{"formula": "Si-OH/Ge-H-terminated Si0.5Ge0.5(100), every dimer having OH on its Si and H on its Ge, on alternate sides of the row", "case": "reaction MoCl5 → MoCl4* + Cl* (opening one of the surface's Si-Ge bonds), 1.22 nm² periodic slab, gas held at 10 Pa", "xc": "transition-state theory on rev-vdW-DF2//r²SCAN+rVV10", "remark": "this method missed its lab check on sticking probabilities; one random arrangement of the alloy; the product can fall back, so it assumes a further step that takes 1 s; with estimated vibrations", "base-10 logarithm of the per-site net rate in s⁻¹ at 150 °C, assuming no competing reactions": 0.0, "base-10 logarithm of the per-site net rate in s⁻¹ at 250 °C, assuming no competing reactions": 1.9, "base-10 logarithm of the per-site net rate in s⁻¹ at 350 °C, assuming no competing reactions": 0.7, "base-10 logarithm of the per-site net rate in s⁻¹ at 450 °C, assuming no competing reactions": -1.4}
{"formula": "a-HfO2 with an OH site density of 6.7 sites/nm²", "case": "reaction O-H* + MoCp2H2 → O-MoH(C5H5)2* + H2 (MoCp2H2 = bis(cyclopentadienyl)dihydridomolybdenum), 1.19 nm² periodic slab, gas held at 10 Pa", "xc": "transition-state theory on rev-vdW-DF2//r²SCAN+rVV10", "remark": "this method missed its lab check on sticking probabilities; one patch of a glass that a learned potential made; with estimated vibrations", "Arrhenius activation energy of the reaction from the adsorbed state at 250 °C [eV]": 1.96, "log10(k/s⁻¹) from the adsorbed state at 250 °C": -5.4, "log10(k_rev/s⁻¹) at 250 °C": 3.4, "log10 γ (γ = reaction probability per collision) at 250 °C": -13.3}
{"formula": "clean ruthenium (0001) surface", "case": "reaction HfCp2Me2 → C12H15Hf* + H* (by C-H scission; HfCp2Me2 = bis(cyclopentadienyl)dimethylhafnium) at a full inhibitor layer of 3-hexyne (bound by hexyne → C6H9* + ½ H2; 3.2 per nm²), A = 1.57 nm² per cell", "xc": "r²SCAN+rVV10", "remark": "not checked against measurements; the inhibitors move aside, over an unknown barrier", "energy of the transition state with respect to the separated reactants [eV]": 2.12, "transition-state energy relative to the adsorbed state [eV]": 2.80, "shift of the transition-state energy by the inhibitor, inhibited less uninhibited surface, each at its best site [eV]": 3.51, "reaction energy from the separated reactants to the adsorbed products [eV]": 1.16}
{"formula": "a-SiO2 with an OH site density of 4.1 sites/nm²", "case": "reaction [C7H5O2]* + MoCl5 → Cl* + [C7H5O2]MoCl4 at a full inhibitor layer of benzoic acid (bound by PhCOOH + OH* → C7H5O2* + H2O; 3.4 per nm²), 1.45 nm² periodic slab, gas held at 10 Pa", "xc": "transition-state theory on optB88-vdW//r²SCAN+rVV10", "remark": "not checked against measurements; one patch of a glass that a learned potential made; the slab has a lower form; with estimated vibrations", "Arrhenius activation energy of the reaction from the adsorbed state at 400 °C [eV]": 2.09, "log10(k/s⁻¹) from the adsorbed state at 400 °C": -3.4, "log10(k_rev/s⁻¹) at 400 °C": -5.4, "Arrhenius-form activation energy for release of the gaseous product from the surface at 400 °C [eV]": 1.17, "common logarithm of k_des in s⁻¹ for the volatile product at 400 °C": 9.8, "log10 γ (γ = reaction probability per collision) at 400 °C": -14.5}
{"formula": "clean TiN (100) facet", "case": "bis(N,N'-diisopropylacetamidinato)manganese adsorbed on a full inhibitor layer of aniline (bound by aniline → C6H6N* + ½ H2; 4.5 per nm²), less one molecule per cell,, A = 1.78 nm² per cell", "xc": "optB88-vdW//r²SCAN+rVV10", "remark": "not checked against measurements", "adsorption energy of the intact molecule, negative when bound [eV]": -1.19}
{"formula": "clean molybdenum (110) surface", "case": "reaction [C7H5O2]* + MoO2Cl2 → Cl* + [C7H5O2]MoO2Cl* at a full inhibitor layer of benzoic acid (bound by PhCOOH → C7H5O2* + ½ H2; 2.0 per nm²), 1.54 nm² periodic slab, gas held at 10 Pa", "xc": "transition-state theory on r²SCAN+rVV10", "remark": "not checked against measurements; a lower path may exist; from a constrained structure, not a true saddle; the top may be a constrained point on the way into the layer; with estimated vibrations", "Arrhenius activation energy of the reaction from the adsorbed state at 400 °C [eV]": 1.89, "log10 of the forward prefactor in s⁻¹ at 400 °C, with the adsorbed state as the initial state": 13.2, "log10(k/s⁻¹) from the adsorbed state at 400 °C": -0.9, "log10(k_rev/s⁻¹) at 400 °C": 9.4, "log10(r_fwd / s⁻¹) per site at 400 °C, reverse reaction neglected": -0.9}
{"formula": "amorphous MoO3 with 4.1 OH per nm² (a model of molybdenum's native oxide), carrying the product of Mo(MeCp)(CO)2(NO) → Mo(MeCp)(CO)(NO)* + CO", "case": "reaction Mo(MeCp)(CO)(NO)* + H2 → MoH(CO)(NO)* + MeCpH, A = 1.46 nm² per cell", "xc": "r²SCAN+rVV10", "remark": "not checked against measurements; its electronic state is in doubt; one patch of a glass that a learned potential made; the precursor's own reaction is doubtful", "energy of the separated products relative to the separated reactants [eV]": 1.68, "desorption energy of the gaseous by-product [eV]": 1.19}
{"formula": "clean tungsten (110) surface", "case": "tetrakis(dimethylamido)hafnium adsorbed on a full inhibitor layer of pentanenitrile (bound by BuCN → C5H8N* + ½ H2; 2.7 per nm²), A = 1.48 nm² per cell", "xc": "r²SCAN+rVV10", "remark": "not checked against measurements", "adsorption energy of the intact molecule, negative when bound [eV]": -0.92}
{"formula": "clean copper (111) surface", "case": "reaction Si(OH)(OtBu)3 → C12H27O4Si* + H* (by O-H scission; Si(OH)(OtBu)3 = tris(tert-butoxy)(hydroxy)silane) at a full inhibitor layer of butanethiol (bound by BuSH → C4H9S* + ½ H2; 6.1 per nm²), less one molecule per cell,, 1.48 nm² periodic slab, gas held at 10 Pa", "xc": "transition-state theory on r²SCAN+rVV10", "remark": "not checked against measurements; a surface atom is drawn up, over an unknown barrier; from a constrained structure, not a true saddle; the inhibitors move aside, over an unknown barrier; with estimated vibrations", "Arrhenius activation energy of the reaction from the adsorbed state at 250 °C [eV]": 3.51, "log10 of the forward prefactor in s⁻¹ at 250 °C, with the adsorbed state as the initial state": 14.1, "log10(k/s⁻¹) from the adsorbed state at 250 °C": -19.7, "log10 γ (γ = reaction probability per collision) at 250 °C": -34.5}
{"formula": "bare Co(0001)", "case": "reaction Co(CO)3(NO) → O* + C3CoNO3*, 0.84 nm² cell", "xc": "r²SCAN+rVV10", "N–O separation at the saddle point for the bond that breaks [Å]": 1.63, "lower bound on the imaginary frequency of the transition state [cm^-1]": 483}
{"formula": "amorphous WO3 with an OH density of 4.1 nm⁻², as a model of native W oxide", "case": "reaction O-H* + HfCl4 → O-HfCl3* + HCl at a full inhibitor layer of butylphosphonic acid (bound by BuPO3H2 + OH* → PC4H10O3* + H2O; 1.4 per nm²), less one molecule per cell,, 1.46 nm² periodic slab, gas held at 10 Pa", "xc": "transition-state theory on HSE06-D3(BJ)//r²SCAN+rVV10", "remark": "not checked against measurements; one patch of a glass that a learned potential made; with estimated vibrations", "log10(k/s⁻¹) from the adsorbed state at 250 °C": 6.5}
{"formula": "a-Al2O3 with an OH site density of 7.2 sites/nm²", "case": "reaction O-H* + MoCl5 → O-MoCl4* + HCl at a full inhibitor layer of acetylacetone (enol) (bound by Hacac + OH* → C5H7O2* + H2O; 3.6 per nm²), less one molecule per cell,, 1.11 nm² periodic slab, gas held at 10 Pa", "xc": "transition-state theory on optB88-vdW//r²SCAN+rVV10", "remark": "not checked against measurements; from a constrained structure, not a true saddle; one patch of a glass that a learned potential made; the slab has a lower form; the top may be a constrained point on the way into the layer; with estimated vibrations", "Arrhenius activation energy of the reaction from the adsorbed state at 400 °C [eV]": 0.38, "log10(k/s⁻¹) from the adsorbed state at 400 °C": 9.2, "log10 γ (γ = reaction probability per collision) at 400 °C": -1.6}
{"formula": "amorphous Si3N4 with 4.3 NH2 and 4.3 NH per nm², carrying the product of N-H* + CoCp2 → N-Co(C5H5)* + CpH", "case": "H2 adsorbed, 1.16 nm² periodic slab, gas held at 10 Pa", "xc": "transition-state theory on rev-vdW-DF2//r²SCAN+rVV10", "remark": "not checked against measurements; a bond of the adsorbed molecule is much longer than in the gas; includes a rearrangement of the surface; one patch of a glass that a learned potential made; the precursor's own reaction is doubtful; the reference surface relaxed to a lower form; the slab has a lower form", "log₁₀ of the equilibrium fractional surface coverage of the undissociated molecule at 250 °C, reactions excluded": -8.8}
{"formula": "bare c-TaN(100) (distorted)", "case": "MoCl5 adsorbed on a full inhibitor layer of 3-hexyne (bound by hexyne → C6H9* + ½ H2; 3.2 per nm²), A = 1.54 nm² per cell", "xc": "transition-state theory on rev-vdW-DF2//r²SCAN+rVV10", "remark": "not checked against measurements; each molecule is taken to wait as the bound ion; its electronic state is in doubt; the adsorbed precursor is ionized, so this holds only at about one per cell; the ideal slab's distortion is peculiar to this cell; with estimated vibrations", "Arrhenius activation energy for molecular desorption (400 °C) [eV]": 1.26, "log10 of the molecular desorption rate constant in s⁻¹ at 250 °C": 4.6, "log10 of the molecular desorption rate constant in s⁻¹ at 400 °C": 7.4, "log10 of the molecular desorption rate constant in s⁻¹ at 550 °C": 9.1}
{"formula": "non-crystalline RuO2 skin on Ru(0001) carrying 3.8 OH groups per nm² (native oxide of ruthenium, modelled)", "case": "reaction Hf(NMe2)4 → C8H23HfN4* + H* (by C-H scission; Hf(NMe2)4 = tetrakis(dimethylamido)hafnium) at a full inhibitor layer of bis(dimethylamino)dimethylsilane (bound by SiMe2(NMe2)2 + H* → SiC4H12N* + C2H7N; 1.9 per nm²), A = 1.57 nm² per cell", "xc": "optB88-vdW//r²SCAN+rVV10", "remark": "not checked against measurements; its electronic state is in doubt; one patch of a glass that a learned potential made", "energy of the transition state with respect to the separated reactants [eV]": -0.14, "transition-state energy relative to the adsorbed state [eV]": 0.99, "shift of the transition-state energy by the inhibitor, inhibited less uninhibited surface, each at its best site [eV]": 1.78, "reaction energy from the separated reactants to the adsorbed products [eV]": -2.04}